Task: estimate the HSE06 result for a defect pair of nitrogen incorporated on the oxygen sublattice and boron incorporated on the silicon sublattice in α-quartz silicon(IV) oxide (charge 0, spin 1, about C1 symmetry, nucleus: O with 2 Si at 1.59 to 1.62 Å, 2.63 Å from the atom with the most spin) (remark: the ground state is unsure; HSE06, which gave the structure, may spread the hole too far).
Answer: PAW-sphere p spin population of the atom 0.025 electrons